Calculated properties

## zinc blende boron phosphide (space group F4̄3m), F_P
DD-RSH-CAM results
shortest F–B bond length, q = +1: 1.42 angstrom
F off-site displacement, q = +1: 0.56 angstrom
shortest F–B bond length, q = 0: 1.38 angstrom
F off-site displacement, q = 0: 0.63 angstrom
shortest F–B bond length, q = -1: 1.39 angstrom
F off-site displacement, q = -1: 0.62 angstrom

## h-boron nitride, F_N
r²SCAN+rVV10 results
shortest F–B bond length, q = 0: 1.37 angstrom
F off-site displacement, q = 0: 1.48 angstrom
shortest F–B bond length, q = -1: 1.36 angstrom
F off-site displacement, q = -1: 1.73 angstrom

## c-boron arsenide, F_As
DD-RSH-CAM results
shortest F–B bond length, q = +1: 1.41 angstrom
F off-site displacement, q = +1: 0.66 angstrom
shortest F–B bond length, q = 0: 1.38 angstrom
F off-site displacement, q = 0: 0.74 angstrom
shortest F–B bond length, q = -1: 1.37 angstrom
F off-site displacement, q = -1: 0.75 angstrom